Q: What does CCSD(T)//ωB97X-D3(BJ) give for the gas-phase CpH elimination InCp + HCl → InCl + HCp?
A: The enthalpy change from reactants to products at 298 K is -17.2 kJ/mol.

Q: What does ωB97M-V//ωB97X-D3(BJ) give for the bimolecular gas-phase insertion step SiCl2 + SiH(CH3)3 → CH3SiH(CH3)SiCl2CH3?
A: The enthalpy change from reactants to products at 298 K is -142.1 kJ/mol, the ΔG of reaction at 100 °C and 1 bar is -83.6 kJ/mol, the ΔG of reaction at 200 °C and 1 bar is -67.1 kJ/mol, the ΔG of reaction at 300 °C and 1 bar is -50.7 kJ/mol and the ΔG of reaction at 400 °C and 1 bar is -34.3 kJ/mol.

Q: What does r2SCAN-D4//ωB97X-D3(BJ) give for YCl3 + HI → YCl2I + HCl (gas-phase protonolysis) (remark: the same calculation in ωB97M-V missed its lab check on transition metals' reaction enthalpies)?
A: The enthalpy change from reactants to products at 298 K is 9.3 kJ/mol.

Q: What does PW6B95-D3(BJ)//ωB97X-D3(BJ) give for Sn(CH3)4 + N2H4 → Sn(NH2NH)(CH3)3 + CH4 (gas-phase protonolysis)?
A: The enthalpy change from reactants to products at 298 K is -23.5 kJ/mol.